Simulation summary

Cs₄LiAgBi₂ (space group No. 12) (periodic 1/1 multilayer) was studied in PBE, where its average distance between Ag and its 2 nearest neighbours equals 2.817 Å and its average distance between Li and its 2 nearest neighbours equals 2.780 Å.